Calculated properties

crystal & symmetry & system & theory & remark & result \\
\hline
θ-Al2O3 & C2/m & Ga on Al's site next to a vacancy of O, charge -1, spin 1/2, on the Al site with 4 O at a mean 1.77 Å and the O site with 3 Al at a mean 1.79 Å, about C1 symmetry, nucleus: O with 2 Al at 1.80 to 1.84 Å and 1 Ga at 1.91 Å, 4.36 Å from the atom with the most spin & r2SCAN on HSE06 geometries & in a test radical the isotropic part was over 25% off the all-electron value & isotropic ¹⁷O hyperfine coupling a -64.3 MHz; axial ¹⁷O hyperfine coupling b (A∥ = a + 2b) -6.44 MHz \\
baddeleyite (ZrO$_{2}$) & - & La$_{Zr}$-N$_{O}$ pair, charge +1, spin 1/2, on the O site with 3 Zr at a mean 2.09 Å, about C1 symmetry, nucleus: O with 3 Zr at 2.08 to 2.12 Å, 2.7 Å from the atom with the most spin & PBEsol on HSE06 geometries & - & isotropic ¹⁷O hyperfine coupling a -9.60 MHz; axial ¹⁷O hyperfine coupling b (A∥ = a + 2b) -6.22 MHz; quadrupole coupling eQVzz/h of ¹⁷O -0.97 MHz; net spin on the atom (in its Voronoi cell) 0.039 electrons \\
monoclinic HfO$_{2}$ & P2$_{1}$/c & Ti$_{Hf}$-Zr$_{Hf}$ pair, charge +1, spin 1/2, about C1 symmetry, nucleus: O with 1 Ti at 1.88 Å and 2 Hf at 2.16 to 2.21 Å, 2.59 Å from the atom with the most spin & HSE06 hybrid DFT & - & isotropic ¹⁷O hyperfine coupling a -15.0 MHz; axial ¹⁷O hyperfine coupling b (A∥ = a + 2b) -15.0 MHz; quadrupole coupling eQVzz/h of ¹⁷O -2.06 MHz; field-gradient asymmetry η 0.81; net spin on the atom (in its Voronoi cell) 0.089 electrons; net s spin on the atom (in its PAW sphere) 0.003 electrons \\
alpha-quartz SiO$_{2}$ & - & Hf$_{Si}$-Zr$_{Si}$ pair, charge +1, spin 1/2, about C1 symmetry, nucleus: O with 1 Hf at 2.08 Å and 1 Zr at 2.19 Å, with the most spin & r2SCAN on HSE06 geometries & in a test radical the isotropic part was over 25% off the all-electron value & isotropic ¹⁷O hyperfine coupling a -90.6 MHz; axial ¹⁷O hyperfine coupling b (A∥ = a + 2b) -122 MHz \\